Simulation summary

Q: What does PBEsol give for TaIrCo6 (space group P4/mmm, #123)?
A: The lattice parameter a is 3.563 Å, the c-axis lattice parameter is 7.182 Å, the mass density is 13.23 g/cm³ and the mean NN distance is 2.502 Å.